Simulation summary

- amorphous InGaZnO4 of low density (4.75 g/cm³), O atom (bonded to 2 In and 1 Zn at 1.88 to 2.10 Å), defect-free, quenched sample 4: HSE06 on r²SCAN geometries (remark: such values missed their lab check; a learned potential made the glass) C_Q(¹⁷O) 5.62 MHz
- Ga-Zn-O in the amorphous phase (Ga:Zn at. ratio 1:1), O atom (bonded to 4 Ga at 1.92 to 2.14 Å), melt-quench model no. 2, without defects: r²SCAN with semicore states (remark: such values missed their lab check; a learned potential made the glass) C_Q(¹⁷O) 3.42 MHz
- amorphous In-Ga-Zn-O (In:Ga:Zn = 1:4:1), O atom (bonded to 3 Ga; 3.56 Å from the defect) at an O vacancy holding one H (charge +1; as H on metal; the missing O was bonded to 3 Ga; nearest metals Ga at 1.8 Å, Ga at 2.0 Å, Ga at 2.1 Å, Ga at 2.8 Å and Ga at 3.4 Å): DFT-r2SCAN (remark: such values missed their lab check; a learned potential made the glass) C_Q(¹⁷O) 5.67 MHz, electric-field-gradient (EFG) asymmetry η 0.18
- amorphous form of In2O3, O atom (bonded to 4 In; 2.92 Å from the defect) at an O vacancy (charge +2; the missing O was bonded to 4 In; nearest metals In at 2.0 Å, In at 2.4 Å, In at 2.5 Å, In at 2.7 Å and In at 3.2 Å): LAK on r²SCAN geometries (remark: such values missed their lab check; a learned potential made the glass; includes a lasting rearrangement of the glass) C_Q(¹⁷O) 2.42 MHz
- amorphous In-Ga-Zn-O (In:Ga:Zn = 2:1:1), O atom (bonded to 3 In and 1 Ga; 3.81 Å from the defect) at an O vacancy (charge +2; the missing O was bonded to 3 In and 1 Zn; nearest metals In at 2.2 Å, In at 2.2 Å, In at 2.4 Å, Zn at 2.9 Å and In at 3.6 Å): DFT-r2SCAN (remark: such values missed their lab check; a learned potential made the glass; includes a lasting rearrangement of the glass) C_Q(¹⁷O) 2.55 MHz, electric-field-gradient (EFG) asymmetry η 0.65